Ba3Y2O6 (101) surface in I4/mmm, No. 139, slab thickness = 12.8 Å by DFT-LDA => calculated bandgap 2.91 eV
BeCu2I4 in I-42m, (101) surface, 21.0 Å film by DFT (PBEsol) => calculated bandgap 2.46 eV
Zr4InGeN2 in P-6m2 by WC => calculated bandgap 0.00 eV
AlGa2Se3 in P-1 by DFT-LDA => calculated bandgap 1.01 eV
Ir7Rh2 (10-10) surface in P-31m, No. 162, slab thickness = 8.1 Å by r2SCAN+SOC => calculated bandgap 0.00 eV
BaCdOPo in P6_3mc, No. 186 by HISS => calculated bandgap 1.77 eV
Hf3TiIn (001) surface in Cmcm, No. 63, slab thickness = 8.7 Å by r2SCAN meta-GGA => calculated bandgap 0.00 eV
nickel trifluoride (NiF3) in R-3, No. 148, (11-20) slab, slab thickness = 7.2 Å by r2SCAN meta-GGA (remark: doubtful: so small a gap may close between the k-points) => calculated bandgap 0.04 eV
La3IrPt (100) surface in C2/m, No. 12, slab thickness = 14.2 Å by r2SCAN+SOC => calculated bandgap 0.00 eV
Al4AsSb3 in P3m1, (11-20) surface, 8.5 Å film by DFT (PBEsol) => calculated bandgap 1.23 eV
CsRbTlBi, (010) film, about 9 Å thick (on the ordered crystal's own axes), with K for the outermost Rb by HSE06 hybrid DFT => calculated bandgap 0.00 eV
LaAu2ZnGa2 (11-20) surface in P-3m1, No. 164, slab thickness = 8.8 Å by HSEsol => calculated bandgap 0.00 eV
Hf2NbAl in Cmcm, No. 63 by PBEsol+DMFT => calculated bandgap 0.00 eV
NbIr, (001)-cut slab, approx. thickness 10 Å, V instead of the outermost Nb by rMS-RPBEl => calculated bandgap 0.00 eV
Li3Lu3SeS5 in Cm, No. 8 by HSE06 hybrid DFT => calculated bandgap 2.85 eV
ScAs, (001) film, about 14 Å thick, with Ti for the outermost Sc by HSE06 hybrid DFT => calculated bandgap 0.00 eV
CuGe2P3 (010) surface in Imm2, No. 44, slab thickness = 11.3 Å by HSE06 hybrid DFT => calculated bandgap 0.00 eV [expt.: bulk CuGe2P3 (phase not stated): band gap 0.9 eV (298 K)]
Li2TaVS4 in Amm2 by HSE06 hybrid DFT => calculated bandgap 0.32 eV
AgCuAu2Sn2 (100) surface in Immm, No. 71, slab thickness = 7.9 Å by r2SCAN meta-GGA => calculated bandgap 0.00 eV
ZrTa3Al2C2 in P3m1, (11-20) surface, 6.2 Å film by r2SCAN+SOC => calculated bandgap 0.00 eV
Fr2Pd3Te4 (110) surface in Fmmm, No. 69, slab thickness = 6.0 Å by r2SCAN meta-GGA (remark: doubtful: the gap is so narrow that the bands may be crossed or inverted) => calculated bandgap 0.11 eV
Ba2SbSnP in P21/m by HSEsol => calculated bandgap 0.38 eV
Cs2PbCl2At2 (100) surface in I4/mmm, No. 139, slab thickness = 14.1 Å by HSE06 hybrid DFT => calculated bandgap 3.04 eV
FeP4 in C2221, (001) surface, 10.9 Å film by r2SCAN meta-GGA => calculated bandgap 0.00 eV [expt.: bulk FeP4 (monoclinic, P21/c): band gap 0.32 eV (300 K, thermal gap, twice the resistivity activation energy, resistivity vs temperature)]